| crystal | system | method | remark | result |
|---|---|---|---|---|
| amorphous InGaZnO4 of low density (5.24 g/cm³) | Zn atom (bonded to 4 O; 3.69 Å from the defect) at an O vacancy (charge +2; the missing O was bonded to 1 In, 2 Ga and 1 Zn; nearest metals Ga at 1.9 Å, Ga at 2.0 Å, Zn at 2.1 Å, In at 2.5 Å and Zn at 3.7 Å) | LAK on r2SCAN geometries | such values missed their lab check; a learned potential made the glass; includes a lasting rearrangement of the glass | ⁶⁷Zn quadrupole coupling C_Q (eQV_zz/h) 28.2 MHz |
| amorphous In-Ga-Zn oxide (In:Ga:Zn = 1:1:4) | Zn atom (bonded to 4 O at 1.91 to 2.03 Å), defect-free, quenched sample 2 | r2SCAN | such values missed their lab check; a learned potential made the glass | ⁶⁷Zn quadrupole coupling C_Q (eQV_zz/h) -21.4 MHz; asymmetry ηQ of the quadrupole coupling tensor 0.21 |